## Sc2CuGa8 (#123)
r2SCAN results
formation energy: -0.4 eV/atom

## Mg2SeS (#33), temperature: 300
Boltzmann equation in r2SCAN results
mean lattice thermal conductivity at 300 K by the Boltzmann equation in r2SCAN: 11.10 W/(m K)
lattice thermal conductivity in its worst direction at 300 K by the Boltzmann equation in r2SCAN: 10.56 W/(m K)
ratio of the best direction's lattice thermal conductivity to the worst's at 300 K by the Boltzmann equation in r2SCAN: 1.14
mean width of the phonons, as a share of their frequency, at 300 K by the Boltzmann equation in r2SCAN: 0.79 %
share of the lattice thermal conductivity that is tunnelling between modes at 300 K by the Boltzmann equation in r2SCAN: 1.36 %

## Co8Pt3 (#12)
r2SCAN results
bulk modulus: 218 GPa

## LaCu2In2(103) surface (#129)
r2SCAN+rVV10 results
surface energy: 1.2 J/m2

## dicesium disulfide(031) surface (#71)
r2SCAN results
surface energy: 0.1 J/m2

## CsTlSiSe3 (#12)
r2SCAN+rVV10 results
density-of-states mass of the electrons: 1.43 mₑ
density-of-states mass of the holes: 3.33 mₑ
electrons' least distance to the next band, among the states near their edge: 0.86 eV
electron mass in the lightest direction: 0.77 mₑ
electron mass in the heaviest direction: 1.46 mₑ
distance from the electrons' edge to the other spin's: 0.00 eV

## Ba(O2)3 (C2/c)
HSE06 results
computed least direct gap: 1.29 eV

## MgCdZn2S4 (#82)
r2SCAN results
computed least direct gap: 2.63 eV

## Cd2Zn2Te3Se (#5)
HSE06 results
computed band gap: 1.7 eV

## MnTi2S6 (#164)
r2SCAN results
shear modulus: 22 GPa
Young's modulus: 53 GPa

## TaVC2 (#166)
PBEsol with the coupling to phonons results
Sommerfeld coefficient γ: 6.36 mJ/(mol K²)

## Ga2SbP (#122)
r2SCAN results
lattice thermal conductivity in its best direction at 300 K by the Boltzmann equation in r2SCAN: 29.30 W/(m K)